Q: What does BLYP give for a neutral aluminum-on-nickel antisite (Al_Ni) in Al2 Ni2 Zn1 in P4/mbm (relative to the pure elements, supercell of 30 atoms) (remark: doubtful: it includes the strain energy of another functional's geometry)?
A: The ΔE_f is 2.32 eV.

Task: estimate the HSE06+D3(BJ) result for the neutral platinum self-interstitial (Pt_i) in Pt1 Se1 Te1 in P3m1 (relative to the pure elements, supercell of 45 atoms) (remark: doubtful: it includes the strain energy of another functional's geometry).
Answer: ΔE_f 0.81 eV

Task: estimate the optB88-vdW result for a neutral Ru-on-Ir antisite (14-fold site) in RuIr2NiAl4 in P4mm (32-atom cell, from the pure elements) (remark: doubtful: it includes the strain energy of another functional's geometry).
Answer: ΔE_f 0.19 eV

Task: estimate the WC result for a neutral missing silicon atom (V_Si) (site 3 of 7) in ordered Ge0.1875Si0.8125 in P1 (Si-rich limit, 32-atom supercell) (remark: doubtful: it includes the strain energy of another functional's geometry).
Answer: ΔE_f 3.17 eV

Task: estimate the r2SCAN-L result for a neutral missing platinum atom (V_Pt) (12-fold site) in B2 Ba2 Ca1 Pt7 in C2/m (relative to the pure elements, supercell of 36 atoms) (remark: doubtful: it includes the strain energy of another functional's geometry).
Answer: ΔE_f 1.64 eV

Q: What does r2SCAN+SOC give for a neutral zinc-on-ruthenium antisite (Zn_Ru) (next to 6 Ru, 6 Si and 2 Zn) in Ru6 Si5 Zn1 in C2/m (relative to the pure elements, supercell of 24 atoms) (remark: doubtful: it includes the strain energy of another functional's geometry)?
A: The ΔE_f is 2.27 eV.

Task: estimate the SevenNet-0 (machine-learned potential) result for a neutral missing aluminum atom (V_Al) (next to 8 Al, 1 Mo and 3 Nb) in Al9 Mo1 Nb1 Ta1 in Cm (relative to the pure elements, supercell of 36 atoms).
Answer: ΔE_f 1.31 eV

Q: What does PET-OMAD-S (machine-learned potential) give for a neutral carbon-on-nitrogen antisite (C_N) (site 2 of 3) in C1 Hf6 N5 in R-3 (relative to the pure elements, supercell of 48 atoms)?
A: The ΔE_f is 2.20 eV.

Q: What does HSE06 give for the neutral phosphorus self-interstitial (P_i) in ordered In0.5Ga0.25Al0.25P in Pm (relative to the pure elements, supercell of 32 atoms) (remark: doubtful: it includes the strain energy of another functional's geometry)?
A: The ΔE_f is 3.61 eV.

Q: What does rMS-RPBEl give for a neutral O interstitial in Ac2O3 in P-3m1 (30-atom cell, Ac-rich) (remark: doubtful: it includes the strain energy of another functional's geometry)?
A: The ΔE_f is 5.68 eV.

Q: What does r2SCAN+rVV10 give for the neutral vanadium self-interstitial in Co1 Si1 V1 in R-3m (relative to the pure elements, supercell of 24 atoms)?
A: The ΔE_f is -0.70 eV.

Task: estimate the PBEsol result for a neutral missing strontium atom (V_Sr) in P3 Rh4 Sr1 in P4/mmm (relative to the pure elements, supercell of 32 atoms).
Answer: ΔE_f 3.18 eV

Task: estimate the rVV10 result for a neutral missing sulfur atom (V_S) (next to 3 Pb) in Pb1 S2 Sn1 in P3m1 (relative to the pure elements, supercell of 36 atoms).
Answer: ΔE_f 2.20 eV

Task: estimate the r2SCAN result for a neutral calcium-on-strontium antisite (Ca_Sr) in Ca1 Si1 Sr1 in P31m (relative to the pure elements, supercell of 27 atoms) (remark: doubtful: it includes the strain energy of another functional's geometry).
Answer: ΔE_f -0.01 eV

Q: What does PBEsol give for a neutral missing cobalt atom (V_Co) in Co3 Mo2 Ru3 in P-6m2 (relative to the pure elements, supercell of 24 atoms) (remark: doubtful: the cells may be in different spin or electronic states, so their differences needn't come from the stated change)?
A: The ΔE_f is 2.52 eV.

Q: What does PET-OMat-S (machine-learned potential) give for a neutral copper-on-gold antisite (Cu_Au) (next to 1 Cu, 1 Ni and 6 Sn) in Au3 Cu1 Ni2 Sn6 in P-3m1 (relative to the pure elements, supercell of 36 atoms)?
A: The ΔE_f is 0.49 eV.

Q: What does r2SCAN give for a neutral aluminum-on-titanium antisite (Al_Ti) in Al2 Ni1 Ti1 in P3m1 (relative to the pure elements, supercell of 36 atoms)?
A: The ΔE_f is -0.51 eV.

Q: What does PBEsol give for a neutral missing zinc atom (V_Zn) in Ba2 Cl2 O2 Zn1 in C2/m (relative to the pure elements, supercell of 28 atoms)?
A: The ΔE_f is 5.58 eV.

Task: estimate the WC result for a neutral magnesium-on-sulfur antisite (Mg_S) in kononovite (NaMgSO4F) (relative to the pure elements, supercell of 32 atoms) (remark: doubtful: it includes the strain energy of another functional's geometry).
Answer: ΔE_f 6.59 eV

Q: What does PET-OMat-S (machine-learned potential) give for a neutral missing thorium atom (V_Th) in C15 ThOs2 (Os-rich limit, 24-atom supercell)?
A: The ΔE_f is 2.64 eV.

Task: estimate the r2SCAN result for a neutral missing oxygen atom (V_O) (site 2 of 3) in Cs4 Fe2 O5 in C2/c (relative to the pure elements, supercell of 44 atoms) (remark: not the ground state).
Answer: ΔE_f 3.66 eV

Task: estimate the PET-OMat-S (machine-learned potential) result for a neutral missing molybdenum atom (V_Mo) (site 2 of 5) in Al1 Mo14 W1 in P4/mmm (relative to the pure elements, supercell of 32 atoms).
Answer: ΔE_f 3.09 eV

Task: estimate the r2SCAN+SOC result for a neutral missing mercury atom (V_Hg) (site 3 of 3) in Cd1 Hg3 Te7 Zn3 in R3m (relative to the pure elements, supercell of 42 atoms) (remark: doubtful: it includes the strain energy of another functional's geometry).
Answer: ΔE_f 1.34 eV

Q: What does r2SCAN+SOC give for a neutral Si vacancy (site 1 of 5) in Ge10Si5C in P1 (32-atom cell, from the pure elements) (remark: doubtful: it includes the strain energy of another functional's geometry)?
A: The ΔE_f is 2.60 eV.